Computed values

SCAN run on In4AsN2P (space group Cm) (remark: doubtful: it includes the strain energy of another functional's geometry) finished: ΔE_mix vs. Cm In4N3P and Cm In4As3P = 93.46 meV per atom